Computed values

According to SCAN, hcp Tc (space group P63/mmc) (at 20 GPa) has a density of states within about 0.2 eV of the Fermi level of 0.885 states/eV per atom and a mean Fermi velocity of 5.888 10⁵ m/s. According to r²SCAN, AlRuBi2O6 (space group P4/mmm) (under 8 GPa pressure) has a density of states within about 0.2 eV of the Fermi level of 0.203 states/eV per atom, a spin polarisation near the Fermi level of -61.77 % and a largest spin moment on one atom of 0.929 μB. According to vdW-DF, TaNbCSi (space group R3m) has a density of states within about 0.2 eV of the Fermi level of 0.683 states/eV per atom and a mean Fermi velocity of 4.897 10⁵ m/s. According to GGA-PBE, simple cubic bismuth has a density of states within about 0.2 eV of the Fermi level of 0.551 states/eV per atom and a mean Fermi velocity of 17.01 10⁵ m/s. At the rev-vdW-DF2 level, AlZn (space group Fd-3m) (remark: doubtful) shows a density of states within about 0.2 eV of the Fermi level of 0.345 states/eV per atom. At the DFT-LDA level, IrRu (space group P4/mmm) shows a density of states within about 0.2 eV of the Fermi level of 0.891 states/eV per atom and a mean Fermi velocity of 7.081 10⁵ m/s. At the GGA-PBEsol level, Y2PCl3 (space group P4/mmm) (+2% uniaxial strain along [110]) shows a density of states within about 0.2 eV of the Fermi level of 0.263 states/eV per atom, an energy relative to the unstrained cell of 2.799 meV/atom and a uniaxial stress, positive in tension of 1.747 GPa. According to DFT-LDA, SnAg3 (space group Pm-3m) (at the lattice parameters of Pt3Sn) has a density of states within about 0.2 eV of the Fermi level of 0.272 states/eV per atom and a mean Fermi velocity of 12.07 10⁵ m/s. At the GGA-PBE level, Co2NiSiGe (space group P-6m2) (under biaxial strain of +3% in the (0001) plane) shows a density of states within about 0.2 eV of the Fermi level of 1.073 states/eV per atom, an energy relative to the unstrained cell of 26.34 meV/atom and a mean in-plane stress, positive in tension of 10.62 GPa. At the GGA-PBE level, Li2Mg4CoAu (space group R-3m) shows a density of states within about 0.2 eV of the Fermi level of 0.529 states/eV per atom. At the GGA-PBEsol level, WHfO4 (space group Cmmm) shows a density of states within about 0.2 eV of the Fermi level of 0.734 states/eV per atom. At the GGA-PBEsol level, ordered In0.5Ga0.5Sb (space group Pmmn) (under 4 GPa pressure) shows a density of states within about 0.2 eV of the Fermi level of 0.436 states/eV per atom. At the r²SCAN level, FeBiS3 (space group R3m) (under 8 GPa pressure) shows a density of states within about 0.2 eV of the Fermi level of 0.438 states/eV per atom, a spin polarisation near the Fermi level of -40.51 % and a largest spin moment on one atom of 2.280 μB. According to WC, rutile vanadium dioxide has a density of states within about 0.2 eV of the Fermi level of 0.516 states/eV per atom, a spin polarisation near the Fermi level of 93.17 % and a largest spin moment on one atom of 0.826 μB. According to r²SCAN, Fe2Th (space group Fd-3m) (under 6 GPa pressure) has a density of states within about 0.2 eV of the Fermi level of 1.070 states/eV per atom, a spin polarisation near the Fermi level of -42.14 % and a largest spin moment on one atom of 2.378 μB. At the TPSS level, CaSi (calcium monosilicide) (space group Fm-3m) shows a density of states within about 0.2 eV of the Fermi level of 1.918 states/eV per atom and a mean Fermi velocity of 3.052 10⁵ m/s. According to GGA-PBE, Ti (titanium) (space group P6/mmm) ((10-10) biaxial strain, ε_∥ = +3%, ε_⊥ = 0) has a density of states within about 0.2 eV of the Fermi level of 1.038 states/eV per atom, an energy relative to the unstrained cell of 24.96 meV/atom and a mean in-plane stress, positive in tension of 7.240 GPa. According to r²SCAN, vanadium aluminum carbide MAX phase (space group P6_3/mmc) (under biaxial strain of +2% in the (0001) plane) has a density of states within about 0.2 eV of the Fermi level of 0.567 states/eV per atom, an energy relative to the unstrained cell of 9.751 meV/atom and a mean in-plane stress, positive in tension of 6.673 GPa. According to DFT-LDA, ordered Cu3Sn0.5Ge0.5 (space group Pmm2) (under uniaxial strain of +2% in the [001] direction) has a density of states within about 0.2 eV of the Fermi level of 0.284 states/eV per atom. According to GGA-PBEsol, CuBiO2 (space group P4mm) (at 4 GPa) has a density of states within about 0.2 eV of the Fermi level of 0.172 states/eV per atom and a mean Fermi velocity of 5.494 10⁵ m/s. At the DFT-LDA level, TiNbAlC (space group P-3m1) shows a density of states within about 0.2 eV of the Fermi level of 0.299 states/eV per atom. At the GGA-PBEsol level, MoSiC2 (space group P6_3mc) ((10-10) biaxial strain, ε_∥ = +2%, ε_⊥ = 0) shows a density of states within about 0.2 eV of the Fermi level of 0.359 states/eV per atom, an energy relative to the unstrained cell of 14.70 meV/atom and a mean in-plane stress, positive in tension of 9.916 GPa. According to GGA-PBEsol, TaSTe (space group P-6m2) has a density of states within about 0.2 eV of the Fermi level of 1.144 states/eV per atom. At the GGA-PBEsol level, MoVN2 (space group P-6m2) shows a density of states within about 0.2 eV of the Fermi level of 0.463 states/eV per atom and a mean Fermi velocity of 4.302 10⁵ m/s. According to GGA-PBEsol, alpha-zirconium has a density of states within about 0.2 eV of the Fermi level of 1.020 states/eV per atom and a mean Fermi velocity of 3.344 10⁵ m/s. At the GGA-PBEsol level, ErYAg6 (space group R-3m) shows a density of states within about 0.2 eV of the Fermi level of 1.108 states/eV per atom, a spin polarisation near the Fermi level of -59.26 % and a largest spin moment on one atom of 2.485 μB. According to GGA-PBEsol, AlTaTiC (space group P-3m1) has a density of states within about 0.2 eV of the Fermi level of 0.271 states/eV per atom. At the DFT-LDA level, Bi3AlIn2 (space group P3m1) (remark: doubtful) shows a density of states within about 0.2 eV of the Fermi level of 0.059 states/eV per atom. At the GGA-PBEsol level, AgNiY2Mg (space group Cmmm) (under biaxial strain of +4.5% in the (100) plane) shows a density of states within about 0.2 eV of the Fermi level of 0.831 states/eV per atom, an energy relative to the unstrained cell of 28.24 meV/atom and a mean in-plane stress, positive in tension of 4.110 GPa. At the r²SCAN level, TaWCSi (space group R3m) shows a density of states within about 0.2 eV of the Fermi level of 0.694 states/eV per atom and a mean Fermi velocity of 4.350 10⁵ m/s. At the r²SCAN level, TaSr2O2S2 (space group Imm2) shows a density of states within about 0.2 eV of the Fermi level of 0.389 states/eV per atom. At the revPBE level, VNb2TaN4 (space group R3m) shows a density of states within about 0.2 eV of the Fermi level of 0.619 states/eV per atom.